1. Sr4SSe3 (P4/mmm): TM harmonic average of the effective mass of holes over crystal directions 0.476 m_0
2. ZnCd2CaTe4 (R3m): LDA harmonic average of the effective mass of holes over crystal directions 0.340 m_0
3. PbOsTaLi (F-43m): SCAN harmonic average of the effective mass of holes over crystal directions 0.468 m_0
4. BiSb3Se4Te2 (Pm): r²SCAN+rVV10 harmonic average of the effective mass of holes over crystal directions 0.307 m_0
5. AgKCsAs (Ama2): r²SCAN+SOC (remark: doubtful) harmonic average of the effective mass of holes over crystal directions 2.600 m_0
6. wolframite-type magnesium molybdate: r²SCAN+D3(BJ) (remark: doubtful) harmonic average of the effective mass of holes over crystal directions 2.838 m_0
7. Zn2MgSe3 (I-4m2): r2SCAN harmonic average of the effective mass of holes over crystal directions 0.370 m_0
8. ZnSc2SiO6 (R3): HLE16 harmonic average of the effective mass of holes over crystal directions 2.041 m_0
9. Tl2Na2Se5S (Cm): r2SCAN (remark: doubtful: it relaxed to a cell whose proportions differ from the given one's by over 8%) harmonic average of the effective mass of holes over crystal directions 1.400 m_0, Voigt–Reuss–Hill shear modulus 9.47 GPa, E_VRH 24.38 GPa, highest phonon frequency at q = 0 for the cell used in the calculation 335.0 1/cm, mixing enthalpy with respect to Cm NaTlS3 and Cm NaTlSe3 14.32 meV atom⁻¹, Poisson's ratio νH in the Hill approximation 0.288
10. Sr2IBr3 (P-4m2): TASK (remark: doubtful) harmonic average of the effective mass of holes over crystal directions 0.869 m_0
11. Sn3GeSe4 (Cm): rVV10 harmonic average of the effective mass of holes over crystal directions 0.624 m_0, Voigt–Reuss–Hill shear modulus 5.79 GPa, E_VRH 15.63 GPa, highest phonon frequency at q = 0 for the cell used in the calculation 213.0 1/cm, mixing enthalpy with respect to I4/m GeSe and I4/m SnSe 4.651 meV atom⁻¹, Poisson's ratio νH in the Hill approximation 0.349
12. AlGa2NP2 (I-4m2): MN15-L harmonic average of the effective mass of holes over crystal directions 0.335 m_0
13. TaLiO2 (P6_3/mmc): LDA harmonic average of the effective mass of holes over crystal directions 0.626 m_0
14. YLa3Te4F4 (P2/m): PBEsol harmonic average of the effective mass of holes over crystal directions 0.450 m_0, Voigt–Reuss–Hill shear modulus 12.76 GPa, E_VRH 35.48 GPa, highest phonon frequency at q = 0 for the cell used in the calculation 403.6 1/cm, Poisson's ratio νH in the Hill approximation 0.390, polycrystalline P-wave velocity 3.523 km/s
15. Ag2MgSiS3Se (Cm): HLE16 (remark: doubtful) harmonic average of the effective mass of holes over crystal directions 1.271 m_0
16. GaKTe2 (I4/mcm): r2SCAN harmonic average of the effective mass of holes over crystal directions 0.604 m_0
17. ZrBaSiO5 (C2/c): HSE06 harmonic average of the effective mass of holes over crystal directions 1.983 m_0, highest phonon frequency at q = 0 for the cell used in the calculation 940.2 1/cm
18. Sr3Na3AsSb2 (P-62m): MS1 harmonic average of the effective mass of holes over crystal directions 0.297 m_0
19. AlPdTiLi (F-43m): WC harmonic average of the effective mass of holes over crystal directions 1.195 m_0
20. PtZr2S4Se2 (P3m1): r²SCAN+D3(BJ) harmonic average of the effective mass of holes over crystal directions 1.372 m_0
21. AgYSSe (Cmm2): vdW-DF-cx harmonic average of the effective mass of holes over crystal directions 0.543 m_0
22. Al2CuSe3Cl (Cm): TPSS (remark: doubtful) harmonic average of the effective mass of holes over crystal directions 0.949 m_0
23. strontium thioaluminate (I422): PBEsol (remark: doubtful: two programs disagree under PBEsol) harmonic average of the effective mass of holes over crystal directions 1.333 m_0
24. HfCu2Rb2S4 (C222): HLE17 (remark: doubtful) harmonic average of the effective mass of holes over crystal directions 2.953 m_0
25. NaRbSe (P4/nmm): r2SCAN (remark: doubtful) harmonic average of the effective mass of holes over crystal directions 1.505 m_0
26. K2NaNbO4 (I-4): MGGAC (remark: doubtful) harmonic average of the effective mass of holes over crystal directions 4.729 m_0
27. WMo3S12 (P4): TM harmonic average of the effective mass of holes over crystal directions 7.276 m_0
28. GaBP2 (Cm): M11-L harmonic average of the effective mass of holes over crystal directions 0.333 m_0
29. AlHfTaO6 (P42nm): r2SCAN harmonic average of the effective mass of holes over crystal directions 1.966 m_0
30. Ga4CO4 (I-4): SCAN (remark: doubtful) harmonic average of the effective mass of holes over crystal directions 1.081 m_0
31. HgAgPO4 (Pc): PBEsol (remark: doubtful: two programs disagree under PBEsol) harmonic average of the effective mass of holes over crystal directions 2.583 m_0
32. Cu2BeBr4 (I-42m): GFN1-xTB (tight binding) harmonic average of the effective mass of holes over crystal directions 2.762 m_0, Voigt–Reuss–Hill shear modulus 10.23 GPa, E_VRH 27.08 GPa, c11 31.82 GPa, c12 18.24 GPa